We ran PBEsol at r2SCAN's lattice on a nearest-neighbor Ag_Zn–H_i pair in wurtzite ZnO (charge 0, Cs symmetry, local vibrational mode: the highest of 4, mainly a stretch of O-H) and found that its harmonic wavenumber ν̃ is 3200 cm^-1.

When the band of the C-H stretch of CH2 bonded to C and N (the lower in wavenumber of 2 such; 5 modes per cell) at the reacting site after the step N-H* + Hf(NEtMe)4 → N-Hf(NEtMe)3* + HNEtMe on SiO2(101) (α-cristobalite, 4.9 NH2/nm²) (1.6 nm² cell) is calculated with rev-vdW-DF2 (remark: such values missed their lab check in r2SCAN+rVV10; one of several forms of this termination; the product may have lower forms), the mean harmonic wavenumber weighted by IR intensity is 2833 cm^-1.

We ran rev-vdW-DF2 on the band of the umbrella of GeH3 bonded to Ge (2 modes per cell) at the reacting site after the step Ge2H6(g) → GeH3* + GeH3* (at neighbouring atoms of two dimers in one row (bare Ge and bare Ge)) on Si(001)-2×1 with all other surface sites capped by H (2.4 nm² cell) (remark: the product may have lower forms) and found that its mean harmonic wavenumber weighted by IR intensity is 751 cm^-1.

When the band of the symmetric N-C stretch of CH3 bonded to N (mixed with the rock of CH3 bonded to N; 2 modes per cell) at the reacting site after the step N-H* + HfCp(NMe2)3 → N-Hf(C5H5)(NMe2)2* + HNMe2 on β-phase Si3N4 (0001) surface with areal densities of 6.0 NH2/nm² and 6.0 NH/nm² (1.5 nm² cell) is calculated with r2SCAN+rVV10 (remark: such values missed their lab check in r2SCAN+rVV10; the product may have lower forms), the mean harmonic wavenumber weighted by IR intensity is 968 cm^-1 and the harmonic frequency of the deuterated isotopologue (D replacing H) is 836 cm^-1.

We ran rev-vdW-DF2 on the band of the bend of SiH bonded to two Ge and Si (2 modes per cell) at the reacting site before the step Si-H* + MoO2Cl2 → Si-MoO2Cl* + HCl on Si0.5Ge0.5(100)-(2×1), with one H on each dimer atom (1.2 nm² cell) (remark: one random arrangement of the alloy) and found that its mean harmonic wavenumber weighted by IR intensity is 581 cm^-1.

When a nearest-neighbor In_Hf–N_O pair in monoclinic HfO2 (P21/c) (charge +3, at a 3-fold site of O, C1 symmetry, local vibrational mode: the 2nd highest of 2, an asymmetric O-N-O stretch) is calculated with RPBE at r2SCAN's lattice (remark: its lab check passed, but had no case like this), the harmonic wavenumber ν̃ is 890 cm^-1.

When N on O's site next to interstitial H in β-Ga2O3 (C2/m) (charge 0, at a 3-fold site of O, Cs symmetry, local vibrational mode: the highest of 3, mainly a stretch of N-H) is calculated with PBEsol at r2SCAN's lattice, the harmonic wavenumber ν̃ is 3010 cm^-1.

When Sc on Ga's site next to interstitial H in wurtzite GaN (P63mc) (charge +1, Cs symmetry, local vibrational mode: the 3rd highest of 5, a bend or wag of H across its bond to N) is calculated with PBEsol at r2SCAN's lattice, the harmonic wavenumber ν̃ is 932 cm^-1.

When a gain peak (mostly the wag of NH2 bonded to N and Ru) in the infrared difference spectrum (after less before, reacting groups only, field normal to the surface, 20 cm-1 line width) of the step N2H4 → NHNH2* + H* (N2H4 dissociates at a bond to H) on clean Ru(0001) (1.0 nm² cell) is calculated with r2SCAN+rVV10 (remark: such values missed their lab check in r2SCAN+rVV10; the product may have lower forms), the band position (harmonic approximation) is 1060 cm^-1.

We ran rev-vdW-DF2 on the band of the bend of OH bonded to two Al (the 3rd highest in wavenumber of 4 such; 4 modes per cell) at the reacting site after the step O-H* + O-MoF5* → (O)2MoF4* + HF (earlier: MoF6 binds at O-H and loses F as HF) on hydroxylated alpha-Al2O3 (0001) carrying 15.3 × 10¹⁴ bridging OH/cm² (1.4 nm² cell) (remark: such values missed their lab check in r2SCAN+rVV10; the product may have lower forms) and found that its mean harmonic wavenumber weighted by IR intensity is 808 cm^-1.

We ran RPBE at r2SCAN's lattice on a nearest-neighbor C_Si–Ge_Si pair in 4H-SiC (4H polytype, charge 0, Cs symmetry, local vibrational mode: the 2nd highest of 4, mainly a stretch of C-C, in a phonon gap) (remark: its lab check passed, but had no case like this) and found that its harmonic wavenumber ν̃ is 704 cm^-1.